Computed values

tetragonal Ca4ZnO5 [I4]
functional: AM05
remark: doubtful
hole mass (harmonic mean over directions): 2.155 m_e

orthorhombic C4H16Cl6N2Pt [Immm]
functional: mBEEF
remark: doubtful
hole mass (harmonic mean over directions): 5.002 m_e

monoclinic Mo3SSe5 [Cm], +1.5% biaxial strain in the (001) plane, other dimensions held
functional: GFN1-xTB (tight binding)
hole mass (harmonic mean over directions): 1.636 m_e

rhombohedral CaSbO3 [R-3]
functional: DFT-PBEsol
remark: doubtful
hole mass (harmonic mean over directions): 1.350 m_e

PbI2, atomically thin sheet, -1% biaxial strain in its plane
functional: WC
hole mass (harmonic mean over directions): 1.077 m_e
energy relative to the unstrained cell: 0.723 meV/atom
mean in-plane stress, positive in tension: -0.195 N/m

monoclinic Rb2CaZn2S4 [C2/m]
functional: TASK
remark: doubtful
hole mass (harmonic mean over directions): 1.099 m_e

triclinic C4H5N3O2 [P1]
functional: r2SCAN+D3(BJ)
hole mass (harmonic mean over directions): 1.596 m_e

BeMg3S2Se2 [R3m]
functional: DFT-PBEsol
hole mass (harmonic mean over directions): 0.619 m_e
shear modulus (Hill average): 19.10 GPa
Young's modulus (Hill average): 51.64 GPa
elastic constant C11: 87.22 GPa
elastic constant C12: 41.85 GPa

monoclinic Pb2CdZnSe4 [Pm]
functional: DFT-r2SCAN
hole mass (harmonic mean over directions): 0.627 m_e

rhombohedral Rb5AgAs2 [R-3m]
functional: DFT-PBEsol
hole mass (harmonic mean over directions): 1.081 m_e
shear modulus (Hill average): 6.76 GPa
Young's modulus (Hill average): 17.91 GPa
elastic constant C11: 30.24 GPa
elastic constant C12: 15.21 GPa

hexagonal PbCdSe2 [P6_3mc], -4.5% uniaxial strain along [11-20]
functional: DFT-r2SCAN
hole mass (harmonic mean over directions): 0.344 m_e
energy relative to the unstrained cell: 6.999 meV/atom
uniaxial stress, positive in tension: -1.629 GPa

monoclinic Mg2HfO4 [C2/m]
functional: mTASK
hole mass (harmonic mean over directions): 0.946 m_e
median energy of the optical transitions: 12.68 eV

monoclinic Pb5CdSn2Se8 [Cm]
functional: DFT-r2SCAN
hole mass (harmonic mean over directions): 0.280 m_e

Cd4Se3Te [Cm]
functional: DFT-r2SCAN
hole mass (harmonic mean over directions): 0.260 m_e

Ba2Y2O5 [P4/mmm]
functional: DFT-PBEsol
remark: doubtful
hole mass (harmonic mean over directions): 1.244 m_e

monoclinic GdYO4 [Cm], on the lattice of LuYO4
functional: DFT-HSE06
hole mass (harmonic mean over directions): 1.773 m_e
largest spin moment on one atom: 6.840 μB